Simulation summary

| crystal | space group | theory | remark | electron effective mass [electron masses] |
|---|---|---|---|---|
| BaAl2S4 | I422 | revTPSS | - | 0.65 |
| AgCd2GaO4 | Pmn2_1 | r2SCAN+D4 | - | 0.18 |
| CsK3Au2Bi2 | Pm | TASK | - | 0.42 |
| MgSnN2 | I-42d | HLE16 | - | 0.24 |
| CsKCd2As2 | P4mm | WC | doubtful: the gap is so narrow that the bands may be inverted | 0.07 |
| RaSnCl6 | R-3 | rev-vdW-DF2 | - | 0.61 |
| Hg3MgSSe3 | Pm | HISS | - | 0.09 |
| Li4Ag4Se3S | Cm | r2SCAN meta-GGA | - | 0.24 |
| BeCu2Br4 | I-42m | r2SCAN meta-GGA | - | 0.28 |
| LiBa2AgBr6 | R3 | DFT (PBEsol) | - | 0.34 |
| La4Se3SF4 | Fmm2 | r2SCAN meta-GGA | - | 0.41 |
| RbH2I | Pmmn | r2SCAN+D3(BJ) | - | 0.48 |
| LiAlS2 | P-4m2 | r2SCAN meta-GGA | doubtful | 0.48 |
| La2YF3At6 | Cm | BEEF-vdW | - | 4.08 |
| ZnGa2SnN4 | I-42m | r2SCAN meta-GGA | - | 0.12 |
| MgZn2In2O6 | R3m | DFT (PBEsol) | - | 0.20 |